DFT results

We ran HSEsol on a (110)-oriented surface of cubic Y2RuNi (space group Fm-3m, No. 225) (film thickness 9.5 Å) and found that its work function Φ is 3.45 eV.
When a (100)-oriented surface of orthorhombic ScAu3 (space group Pmmn, No. 59) (film thickness 9.6 Å) is calculated with WC, the work function Φ is 4.27 eV.